Formula, Symmetry, Theory, Remark, Undoped carriers of each sign (300 K) [per cm³], Undoped carriers of each sign (600 K) [per cm³], Undoped carriers of each sign (900 K) [per cm³]
Pd2Si, P-62m, r²SCAN + spin-orbit coupling, "The undoped crystal's own electrons and holes change the coefficient by 10 μV/K or more up to 10²¹ per cm³ at 300 K, up to 10²¹ at 600 K and up to 10²¹ at 900 K, and the second set's often at heavier doping and lower temperature too. Those values hang on the overlap, and on giving electrons and holes the same relaxation time. HSE06 gives these bands no gap", 2.4e+21, 2.4e+21, 2.5e+21